DFT results

At the rev-vdW-DF2//r2SCAN+rVV10 level, the etch step (*O)3SiF + CHF3(g) → (*O)2SiF2 + *OCHF2 (CHF3 breaking the Si-O back bond) on hydroxylated (101) face of α-cristobalite (SiO₂) bearing 4.9 Q³ silanols per nm² (1.63 nm² slab model) (remark: r2SCAN+rVV10 missed its lab check on barriers) shows an activation barrier (from the adsorbed state) of 2.73 eV, a transition-state energy (relative to the separated reactants) of 2.41 eV, a reverse barrier of 1.92 eV and an overall barrier (largest rise from any state to a later one) of 2.73 eV.
According to RPBE + defect scattering theory, a substitutional Ge impurity at the Ni site (Ge(Ni)) in Ni₂Si [Pnma] (4c Ni position, closest atom Si at 2.32 Å) (remark: not checked against measurements) has a residual resistivity in the dilute limit (averaged over directions) of 20.7 μΩ cm per at.%.
According to r2SCAN meta-GGA, an O atom (bonded to 2 In, 1 Ga and 1 Zn; to 3 In and 1 Ga without the defect; 3.57 Å from the defect) at interstitial H (charge -1; as a hydroxyl; nearest metals Ga at 2.3 Å, In at 2.5 Å, In at 2.5 Å, In at 2.8 Å and Ga at 2.9 Å) in amorphous In-Ga-Zn oxide (In:Ga:Zn = 3:1:1) (remark: not checked against measurements; a learned potential made the glass; it may ionize in a larger cell; metals trap two of the electrons, and in HSE06 such forms are almost never as stable as charge +1; includes a lasting rearrangement of the glass; without the cell's charged background, about 0.2 eV higher per unit of positive charge; with the core hole its sign may differ) has an initial-state O 1s binding-energy shift (relative to its element's mean in the defect-free film) of -0.46 eV and an initial-state O 1s binding-energy shift (relative to the same atom without the defect) of -0.80 eV.
According to LAK on r2SCAN geometries, an In atom (bonded to 5 O; 2.61 Å from the defect) at an O vacancy holding one H (charge -1; as H on metal; the missing O was bonded to 2 In and 2 Zn; nearest metals In at 1.6 Å, In at 1.9 Å, In at 2.5 Å, Zn at 2.5 Å and Zn at 2.8 Å) in amorphous mixed oxide of indium, gallium and zinc in the atomic proportions 5:1:6 (remark: such values missed their lab check, which had only other elements; a learned potential made the glass; it may ionize in a larger cell; metals trap two of the electrons, and in HSE06 such forms are almost never as stable as charge +1; includes a lasting rearrangement of the glass) has a quadrupole coupling C_Q of ¹¹⁵In of -160 MHz.
According to PBEsol + Boltzmann transport with a constant mean free path, KAu₅ [P6/mmm] (r2SCAN-relaxed structure) (remark: not checked against measurements) has a transverse orbital magnetoresistance Δρ/ρ (averaged over three axes, with field times mean free path at 100 T nm) of 2.2 %, a transverse orbital magnetoresistance Δρ/ρ (averaged over three axes, with field times mean free path at 1000 T nm) of 49 %, a longitudinal orbital magnetoresistance Δρ/ρ (averaged over three axes, with field times mean free path at 100 T nm) of 1.0 % and a longitudinal orbital magnetoresistance Δρ/ρ (averaged over three axes, with field times mean free path at 1000 T nm) of 20 %.
At the r2SCAN+rVV10 level, the (112) surface of anatase (I41/amd) TiO2 (with water at a chemical potential of -1.0 eV from a free molecule's energy at 0 K, lowest termination found) (remark: not checked against measurements) shows a water coverage of 6.9 H2O per nm².
At the rev-vdW-DF2 level, the reaction Ni(CH2CHCH2)2* + H* → Ni(CH2CHCH2)* + CH3CHCH2* on Ni(111) (remark: this method puts whole depositions too far uphill) shows a reaction energy (each species adsorbed separately) of 0.09 eV.
At the transition-state theory on ωB97M-V//r2SCAN+rVV10 level, the etch step (*Si)2(*SiH)GeH + HF(g) → (*Si)(*SiH)GeHF + *SiH (HF breaking the Ge-Si back bond) on Si₀.₅Ge₀.₅(100) 2×1 with a single H bonded to each dimer atom (reactant-state bonds at one Ge centre: r(Ge–H) = 1.54 Å, r(Ge–Si) = 2.40/2.41/2.44 Å, cell area = 1.22 nm²) (remark: r2SCAN+rVV10 missed its lab check on barriers; a lower path may exist; one random arrangement of the alloy) shows a log10 of the rate of crossing the barrier in s⁻¹ (from the gas at 1 Torr, per free site, 25 °C) of -27.0, a log10 of the rate of crossing the barrier in s⁻¹ (from the gas at 1 Torr, per free site, 250 °C) of -14.0, a log10 of the rate of crossing the barrier in s⁻¹ (from the gas at 1 Torr, per free site, 600 °C) of -7.0, a log10 of the rate constant of crossing the barrier in s⁻¹ (from the adsorbed state, 25 °C) of -21.1 and a log10 of the rate constant of crossing the barrier in s⁻¹ (from the adsorbed state, 250 °C) of -6.9.
At the r2SCAN+rVV10 level, a surface Ti atom (bonded to 5 N, and to N of the adsorbate; 0.1 Å below the adsorbate-free surface's top heavy atom) beside intact adsorbed BuNH2 on pristine TiN (100) facet (areal coverage of 0.86 per square nanometer) shows a shortest bond length Ti-N of 2.08 Å, a longest bond length Ti-N of 2.14 Å and a bond length Ti-N (to the adsorbate) of 2.31 Å.
At the r2SCAN+rVV10 level, a shorted capacitor of polar (Pca21) Hf0.5Zr0.5O2 (001) between Mo(110) electrodes (8 cation planes thick, ordered alloy, bcc Mo strained to fit the film, abrupt single-domain model, polarization counted from cubic fluorite, with Ti in place of all the outermost cations at its top interface, polarized toward the top interface) (remark: not checked against measurements) shows an out-of-plane zero-field polarization of the structure in the film's middle (counted from cubic fluorite) of 59.1 μC/cm², an electric displacement field in the film's middle of 59.7 μC/cm², an out-of-plane strain in the film's middle (relative to the bulk at the same in-plane lattice) of -0.3 % and a mean out-of-plane polar cation-anion offset in the bulk of 0.29 Å.
According to ωB97M-V//ωB97X-D3(BJ), the gas-phase dissociation GeCl4(PMe3)⁻ → GeCl4⁻ + PMe3 (remark: not checked against measurements) has a dissociation energy at 0 K of 0.22 eV.
At the ωB97X-D3(BJ) level, gaseous SbCl2(SMe)⁻ (doublet, anion of: dichloro(methanethiolato)antimony) shows a zero-point energy of 1.115 eV, a lowest harmonic wavenumber of 34 cm-1 and a highest harmonic wavenumber of 3181 cm-1.
At the harmonic transition-state theory on optB88-vdW//rev-vdW-DF2 level, the surface reaction MoO₂Br₂_ads → MoO₂Br_ads + Br_ads on Mo(110) with 6.2 × 10¹⁴ cm⁻² of preadsorbed O (lateral cell area: 1.12 nm²) (remark: the same calculation in rev-vdW-DF2 missed its lab check on clean surfaces' barriers; the layer rearranges into a higher form than its reference, and a lower one may exist; may be too fast, as any rise to the separated fragments isn't counted) shows a log10 of the reaction probability per collision from the gas (300 °C, if the layer doesn't block it) of 0.0.
At the r2SCAN ΔSCF level, a Si atom (bonded to 2 O at 1.68 to 1.70 Å, 1 Si at 2.39 Å and 2 W at 2.52 to 2.74 Å; 2.0 Å into the amorphous SiO2 from the electrode's outer plane) in a stack of amorphous SiO2 between W(110) electrodes with 1.8 more O per nm² (remark: atoms' shifts narrowly missed their lab check; one small model of the interface; the stack has a lower, rebuilt form; the oxide's binding energies are probably too high) shows a core-level Si 2p binding energy (from the Fermi level, calibrated to one measured line) of 101.08 eV.
At the r2SCAN with HSE06 band edges level, Cr at an interstitial site (Crᵢ) in wurtzite AlN (chemical potentials referenced to the elemental phases) (remark: a lower state may be missing; an unsure finite-size correction; not checked against measurements) shows a formation energy with Fermi level in mid gap of 6.43 eV and a most stable charge with Fermi level in mid gap of 2 e.
According to rev-vdW-DF2, the reaction Ru(chd)* + O* → Ru* + cyclo[CH(O)CH2CH2CHCHCH]* on Ru(0001) (chd: 1,3-cyclohexadiene) (remark: this method puts whole depositions too far uphill) has a reaction energy (each species adsorbed separately) of 0.70 eV.